Calculated properties

methylated amorphous SiO2 with 2.8 Si-CH3/nm² and 1.4 OH/nm² (model of SiOCH), reaction OH* + BuPO3H2 → O2P(OH)Bu* + H2O (BuPO3H2 = butylphosphonic acid), in-plane cell area 1.45 nm², pressure of the gas 10 Pa by transition-state theory on ωB97M-V//r2SCAN+rVV10 (remark: r2SCAN+rVV10 missed its lab check on sticking probabilities; one patch of a glass that a learned potential made; the slab may have a lower form) → log10 of the net turnover frequency in s⁻¹ at 150 °C, neglecting competing reactions 1.4, log10 of the net turnover frequency in s⁻¹ at 250 °C, neglecting competing reactions 0.5, log10 of the net turnover frequency in s⁻¹ at 350 °C, neglecting competing reactions -0.1, log10 of the net turnover frequency in s⁻¹ at 450 °C, neglecting competing reactions -0.6
clean (0001) facet of Ru, reaction SiH3(NiPr2) → SiH2(NiPr2)* + H* (SiH3(NiPr2) = (diisopropylamino)silane) at a full inhibitor layer of butanethiol (bound by BuSH → C4H9S* + ½ H2; 5.7 per nm²), in-plane cell area 1.57 nm², pressure of the gas 10 Pa by transition-state theory on rev-vdW-DF2//r2SCAN+rVV10 (remark: not checked against measurements; from a constrained structure, not a true saddle; the final products' energy is unknown; with estimated vibrations) → log10 of the net turnover frequency in s⁻¹ at 150 °C, neglecting competing reactions -59.7, log10 of the net turnover frequency in s⁻¹ at 250 °C, neglecting competing reactions -48.5, log10 of the net turnover frequency in s⁻¹ at 350 °C, neglecting competing reactions -40.8
β-Si3N4(0001) with 6.0 OH and 6.0 NH per nm², reaction O-H* + MoO2(acac)2 → O-MoO(OH)(acac)2* (MoO2(acac)2 = bis(acetylacetonato)dioxomolybdenum), 1.50 nm² cell, gas at 10 Pa by transition-state theory on HSE06-D3(BJ)//r2SCAN+rVV10 (remark: r2SCAN+rVV10 missed its lab check on sticking probabilities; a higher saddle may lie on the way; an unconfirmed saddle; from a constrained structure, not a true saddle; the product can fall back, so it assumes a further step that takes 1 s; the slab has a lower form; with estimated vibrations) → log10 of the net turnover frequency in s⁻¹ at 150 °C, neglecting competing reactions -10.6, log10 of the net turnover frequency in s⁻¹ at 250 °C, neglecting competing reactions -10.7, log10 of the net turnover frequency in s⁻¹ at 350 °C, neglecting competing reactions -11.6, log10 of the net turnover frequency in s⁻¹ at 450 °C, neglecting competing reactions -12.2
bare W(110), reaction SiH(NMe2)3 → Si(NMe2)3* + H* (SiH(NMe2)3 = tris(dimethylamino)silane) at a full inhibitor layer of butanethiol (bound by BuSH → C4H9* + S* + ½ H2; 2.7 per nm²), 1.48 nm² cell, gas at 10 Pa by transition-state theory on rev-vdW-DF2//r2SCAN+rVV10 (remark: not checked against measurements; with estimated vibrations) → log10 of the net turnover frequency in s⁻¹ at 150 °C, neglecting competing reactions -15.6, log10 of the net turnover frequency in s⁻¹ at 250 °C, neglecting competing reactions -13.4, log10 of the net turnover frequency in s⁻¹ at 350 °C, neglecting competing reactions -11.9